Simulation summary

According to r2SCAN on r2SCAN+rVV10 geometries, a surface W atom (bonded to 10 W, and to Cl of the adsorbate; level with the adsorbate-free surface's top heavy atom; one of 4 alike) beside reacted SiH2Cl2 (split into SiH2 (on W) and 2 × Cl (on W)) on adsorbate-free W(110) (adsorbed at an areal density of 0.88/nm²) (remark: other products may be lower) has a Bader charge of W (ground state) of 0.13 e, a Bader charge of W (with the core hole, counting its charge) of -0.43 e and a range of the initial-state W 4f7/2 shifts over the like atoms (highest less lowest) of 0.12 eV.